DFT results

Calculations on B on Ga's site next to interstitial Ga in wurtzite GaN (space group P63mc) (charge 0, spin 1/2, about Cs symmetry, nucleus: Ga with 3 N at 1.93 to 1.95 Å and 1 B at 2.02 Å, 2.74 Å from the atom with the most spin) with DD-PBE0 on HSE06 geometries yield a ⁶⁹Ga nuclear quadrupole coupling eQV_zz/h of 11.3 MHz and a Voronoi spin population of the atom of 0.133 electrons.